Simulation summary

Calculations on Ag2AuIn (P4/mmm) with DFT (PBEsol) (remark: doubtful: the cell and its end members may not have kept one structure) yield an enthalpy of mixing ΔH_mix from the Pm-3m end members Ag3In and Au3In of -37.76 meV/atom.